Sn$_{2}$Cd$_{2}$SeTe$_{3}$ in #25, -2.4% uniaxial strain along [001] | rev-vdW-DF2 | lattice constant a: 4.368 Å | lattice constant b: 12.37 Å | lattice constant c: 4.235 Å | density: 6.707 g/cm³ | mean distance to the nearest neighbour: 2.999 Å | shortest distance from Sn to its first shell of neighbours: 2.955 Å
Zn$_{4}$Se$_{3}$Te in #8, +3% uniaxial strain along [010] | DFT-LDA | volume: 23.4 Å³ per atom
Co2PtNiSi4 in Pm, +1.2% uniaxial strain along [010] | GGA-PBEsol | volume: 12.4 Å³ per atom
TaTiSiGe in Pmm2, on the lattice of ZrTiSiGe | GGA-PBE | mean distance to the nearest neighbour: 2.652 Å | mean distance from the Ta site to its 12 nearest neighbours: 2.944 Å